Computed values

Q: What does r2SCAN give for P-4m2 Si3Ge with 3.8×10²⁰ Pb atoms/cm³ occupying 3.12% of the Ge positions (chemically ordered alloy, ordered neutral dopants, lattice constants fixed at pristine r2SCAN values, dopant site symmetry -42m) (remark: not checked against measurements)?
A: The mean nearest-neighbour distance of lead is 2.570 Å, the Pb off-center displacement is 0.00 Å and the mean radius R1 of the replaced atom's first coordination shell in the dopant-free host is 2.396 Å.